Q: What does HSE06 give for substitutional Cd on the Sc site (Cd<sub>Sc</sub>) in lithium scandium manganese sulfide (Li<sub>2</sub>ScMnS<sub>4</sub>) in P2/m (substituted fraction x = 1/4)?
A: The substitution energy E<sub>sub</sub> is 5.22 eV.

Task: estimate the PBEsol result for intermetallic Nb<sub>2</sub>V<sub>3</sub>Ru in Cmmm (remark: doubtful: two programs disagree under PBEsol).
Answer: refractive index n (λ = 589 nm) 3.053 and Im(ñ) at 589 nm 3.951